{"formula": "RbNb3O12Te2", "sg": "Pbcm", "xc": "r2SCAN", "5p orbital population per Te atom (occupied states)": 1.8, "Te 5p-band center vs. VBM (occupied states) [eV]": -3.99, "2p orbital population per O atom (occupied states)": 4.9, "O 2p-band center vs. VBM (occupied states) [eV]": -2.28}
{"formula": "ZrGeMoO6", "sg": "P42nm", "xc": "r²SCAN+U", "4d orbital population per Zr atom (occupied states)": 1.7, "Zr 4d-band center vs. VBM (occupied states) [eV]": -4.51, "4s orbital population per Ge atom (occupied states)": 0.6, "Ge 4s-band center vs. VBM (occupied states) [eV]": -8.68, "4p orbital population per Ge atom (occupied states)": 0.9, "Ge 4p-band center vs. VBM (occupied states) [eV]": -5.90}